Computed values

| crystal | space group | system | theory | ΔE vs. the undeformed cell [meV atom⁻¹] | σ (uniaxial, tension positive) [GPa] |
|---|---|---|---|---|---|
| rutile SnO$_2$ | P4$_2$/mnm | -1.5% uniaxial deformation along [110] | mBEEF | 4.191 | -6.247 |
| monoclinic Ca$_3$WO$_6$ | C2/m | under uniaxial strain of +3% in the [100] direction, other dimensions fixed | PET-MAD-S 1.6+D3(BJ) (machine-learned potential) | 8.189 | 6.537 |